Relaxed structures from a DFT study of SiClI adsorbed on Co/Si-terminated CoSi2(110)

They can include metastable forms and reference structures, such as a clean host or a free molecule. Learned potentials proposed many of the starting structures, and made any amorphous part.

A slab (ClCo30ISi61), relaxed in rev-vdW-DF2 with the first 54 atoms held:
93
Lattice="11.3475 0 0 -3.7825 10.6985 0 0 0 25" pbc="T T F"
Co 0 0 6
Si 6.935 0.446 6
Si 9.456 1.337 6
Co 5.043 1.783 6
Si 0.63 2.229 6
Si 3.152 3.12 6
Co -1.261 3.566 6
Si 5.674 4.012 6
Si 8.195 4.904 6
Co 3.783 5.349 6
Si -0.63 5.795 6
Si 1.891 6.687 6
Co -2.522 7.132 6
Si 4.413 7.578 6
Si 6.935 8.47 6
Co 2.522 8.915 6
Si -1.891 9.361 6
Si 0.63 10.253 6
Si 1.261 0.446 7.891
Co 8.195 0.892 7.891
Si 3.783 1.337 7.891
Si 6.304 2.229 7.891
Co 1.891 2.675 7.891
Si 8.826 3.12 7.891
Si 0 4.012 7.891
Co 6.935 4.458 7.891
Si 2.522 4.904 7.891
Si 5.043 5.795 7.891
Co 0.63 6.241 7.891
Si 7.565 6.687 7.891
Si -1.261 7.578 7.891
Co 5.674 8.024 7.891
Si 1.261 8.47 7.891
Si 3.782 9.361 7.891
Co -0.63 9.807 7.891
Si 6.304 10.253 7.891
Co 0 0 9.783
Si 6.935 0.446 9.783
Si 9.456 1.337 9.783
Co 5.043 1.783 9.783
Si 0.63 2.229 9.783
Si 3.152 3.12 9.783
Co -1.261 3.566 9.783
Si 5.674 4.012 9.783
Si 8.195 4.904 9.783
Co 3.783 5.349 9.783
Si -0.63 5.795 9.783
Si 1.891 6.687 9.783
Co -2.522 7.132 9.783
Si 4.413 7.578 9.783
Si 6.935 8.47 9.783
Co 2.522 8.915 9.783
Si -1.891 9.361 9.783
Si 0.63 10.253 9.783
Co 8.199 0.892 11.616
Co 1.89 2.668 11.646
Co 6.938 4.459 11.61
Co 5.681 8.014 11.625
Si 1.23 0.45 11.715
Si 3.797 1.351 11.7
Si 6.304 2.231 11.701
Si 8.833 3.12 11.685
Si -0.009 3.996 11.684
Si 2.54 4.895 11.699
Si 5.04 5.782 11.701
Co 0.632 6.241 11.694
Si 7.586 6.682 11.716
Si -1.264 7.562 11.674
Si 1.282 8.475 11.695
Si 3.788 9.363 11.686
Co -0.631 9.81 11.692
Si 6.322 10.28 11.71
Si -1.942 9.297 13.444
Si 0.622 2.241 13.539
Si 3.147 3.114 13.539
Si -0.692 5.763 13.509
Si 1.967 6.701 13.504
Si 6.782 8.481 13.521
Si 0.72 10.287 13.497
Si 7.003 0.485 13.576
Si 9.398 1.327 13.561
Co 5.056 1.81 13.573
Co 10.079 3.549 13.55
Si 5.767 4.046 13.574
Si 8.15 4.852 13.571
Co 3.809 5.33 13.577
Co 8.829 7.104 13.649
Si 4.441 7.575 13.557
Co 2.554 8.925 13.562
Co -3.77 10.679 13.66
Si 7.825 7.645 15.521
I 7.729 10.191 16.279
Cl 6.966 6.605 17.093

A slab (ClCo30ISi61), relaxed in rev-vdW-DF2 with the first 54 atoms held:
93
Lattice="11.3475 0 0 -3.7825 10.6985 0 0 0 25" pbc="T T F"
Co 0 0 6
Si 6.935 0.446 6
Si 9.456 1.337 6
Co 5.043 1.783 6
Si 0.63 2.229 6
Si 3.152 3.12 6
Co -1.261 3.566 6
Si 5.674 4.012 6
Si 8.195 4.904 6
Co 3.783 5.349 6
Si -0.63 5.795 6
Si 1.891 6.687 6
Co -2.522 7.132 6
Si 4.413 7.578 6
Si 6.935 8.47 6
Co 2.522 8.915 6
Si -1.891 9.361 6
Si 0.63 10.253 6
Si 1.261 0.446 7.891
Co 8.195 0.892 7.891
Si 3.783 1.337 7.891
Si 6.304 2.229 7.891
Co 1.891 2.675 7.891
Si 8.826 3.12 7.891
Si 0 4.012 7.891
Co 6.935 4.458 7.891
Si 2.522 4.904 7.891
Si 5.043 5.795 7.891
Co 0.63 6.241 7.891
Si 7.565 6.687 7.891
Si -1.261 7.578 7.891
Co 5.674 8.024 7.891
Si 1.261 8.47 7.891
Si 3.782 9.361 7.891
Co -0.63 9.807 7.891
Si 6.304 10.253 7.891
Co 0 0 9.783
Si 6.935 0.446 9.783
Si 9.456 1.337 9.783
Co 5.043 1.783 9.783
Si 0.63 2.229 9.783
Si 3.152 3.12 9.783
Co -1.261 3.566 9.783
Si 5.674 4.012 9.783
Si 8.195 4.904 9.783
Co 3.783 5.349 9.783
Si -0.63 5.795 9.783
Si 1.891 6.687 9.783
Co -2.522 7.132 9.783
Si 4.413 7.578 9.783
Si 6.935 8.47 9.783
Co 2.522 8.915 9.783
Si -1.891 9.361 9.783
Si 0.63 10.253 9.783
Co 8.182 0.872 11.648
Co 1.901 2.677 11.646
Si 1.256 0.454 11.672
Si 3.799 1.353 11.674
Si 6.311 2.233 11.685
Si 8.842 3.108 11.69
Si 0.001 4.002 11.668
Co 6.956 4.468 11.666
Si 2.54 4.901 11.672
Si 5.042 5.801 11.684
Co 0.619 6.243 11.654
Si 7.557 6.703 11.667
Si -1.251 7.587 11.669
Co 5.659 8.037 11.662
Si 1.285 8.475 11.725
Co -0.631 9.801 11.654
Si 6.322 10.261 11.699
Si 3.74 9.347 11.753
Si 9.487 1.345 13.514
Si 0.643 2.235 13.538
Si 3.173 3.127 13.505
Co -1.233 3.571 13.549
Si 5.668 4.019 13.512
Si 8.281 4.96 13.504
Si 1.909 6.617 13.474
Co -2.488 7.17 13.521
Si 6.982 8.479 13.533
Si 0.604 10.321 13.478
Co 0.032 0.015 13.557
Si 6.963 0.452 13.562
Co 5.07 1.79 13.561
Co 3.8 5.361 13.561
Si 4.442 7.593 13.563
Si -0.51 5.764 13.683
Co 2.483 8.897 13.693
Si -1.806 9.481 13.692
Si -0.949 7.685 15.175
I 1.468 8.54 16.092
Cl -1.832 7.367 17.031
